Simulation summary

monoclinic ordered RuAs0.5P0.5 in P2_1/m, #11, (101) slab / PET-MAD / adsorption energy of whole CH4 by a learned potential, which relaxed the structures -0.20 eV